Calculated properties

## N2 adsorbed on Ru(0001) precovered with 2.0 CH2CHCHCH2 per nm², 1.02 nm² cell
r2SCAN+rVV10//rev-vdW-DF2 results
remark: the same calculation in rev-vdW-DF2 missed its lab check on clean surfaces
energy of adsorption (negative = exothermic): -0.90 eV
adsorption energy penalty vs. the clean surface (positive = weaker binding): -0.06 eV